Computed values

Within transition-state theory on rev-vdW-DF2//r²SCAN+rVV10 (no better than guessing on published processes), the initial uptake of Si2H6 with no inhibitor on bare Si(100), with buckled dimers (p(2×2)) versus methylated amorphous SiO2 (a model of SiOCH), with 2.8 Si-CH3 and 1.4 OH per nm² (precursor at 10 Pa) (remark: this method missed its lab check on sticking probabilities; first steps on ideal surfaces, not a film's selectivity; one patch of a glass that a learned potential made; the limits are for a further step that takes 1 s or no time; the slab may have a lower form; this approach missed its lab check on selectivity) is found to have a log10 relative uptake rate (bare Si vs. SiOCH, 500 °C, lower limit) of 7.5, a log10 relative uptake rate (bare Si vs. SiOCH, 600 °C, lower limit) of 6.8, an upper bound of log₁₀ of the uptake rate on bare silicon relative to SiOCH at 500 °C of 9.6 and an upper bound of log₁₀ of the uptake rate on bare silicon relative to SiOCH at 600 °C of 8.4.